Calculated properties

Formula & System & Functional & Remark & Reaction energy ΔE referenced to the isolated molecule and the bare glass, negative if favorable [eV] \\
\hline
amorphous SiCN:H dielectric whose H atomic fraction is 21% (represented by Si46N32C26H28) & reaction Si-C + H2 → Si-H + H-C of one molecule with one Si-C bond, one typical bond, r = 1.9 Å, θ(Si–C–X) = 87°/123°/136°, nearest neighbors of attacked Si: 3 N and 1 C, of leaving C: 1 H and 3 Si & rev-vdW-DF2 on r2SCAN+rVV10 geometries & the same calculation in r2SCAN+rVV10 missed its lab check on reaction energies; the glass is a bond-switching model; this glass's gap and easiest reactions may be those of defects & 2.03 \\